## Ge2(CN2)N2 in Pbca
DFT (r2SCAN) results
formation energy from the elements: 0.02 eV/atom

## Li8MgNi in P4/nmm, (111) surface
DFT (r2SCAN) results
specific surface energy: 0.60 J/m2

## ZrHf₃Sc₂C₃N₃ in No. 156
DFT (r2SCAN) results
magnetic moment per atom: 0.00 μB/atom

## MoCdSrBaO₆(0001) surface in No. 148, against: GaAs
HSE06, as a correction to r2SCAN+rVV10 results
remark: about 1.2 eV more on a face of like energy
IP (HSE06): 5.64 eV
HSE06 electron affinity: 1.87 eV